First-principles data

Q: What does r2SCAN+D3(BJ)-ATM give for a sheet of HfZrSn2S8 [Pm] (2 layers)?
A: The theoretical direct band gap is 1.855 eV.